DFT results

rhombohedral Ga$_{2}$(BO$_{3}$)F$_{3}$ in R32 by r²SCAN → calculated minimum direct energy gap 5.30 eV
monoclinic BaGe$_{2}$Se$_{2}$S$_{3}$ in C2 by r2SCANh → calculated minimum direct energy gap 3.19 eV, volumetric mass density 4.11 g/cm^3
cubic perovskite rubidium trifluoromanganate by r2SCANh → calculated minimum direct energy gap 5.06 eV, volumetric mass density 4.36 g/cm^3; vs expt.: density = 4.356 g/cm³ (single crystal)
hexagonal Eu(OH)Cl in P6$_{3}$mc by GGA-PBE → calculated minimum direct energy gap 0.35 eV
monoclinic LaLuO$_{2}$F$_{2}$ in C2/c by HSE → calculated minimum direct energy gap 6.26 eV, volumetric mass density 7.03 g/cm^3, decomposition energy (negative if stable) 18 meV per atom
orthorhombic Lu(OH)F$_{2}$ in Pnma by HSE → calculated minimum direct energy gap 7.55 eV
trigonal lithium silicofluoride in P312 by r2SCAN0 → calculated minimum direct energy gap 12.66 eV, volumetric mass density 3.03 g/cm^3, decomposition energy (negative if stable) 23 meV per atom; vs expt.: Li2SiF6 (hexagonal, P321): density = 2.8 g/cm³
Cd3V2O8 in P-1 by HSE → calculated minimum direct energy gap 4.14 eV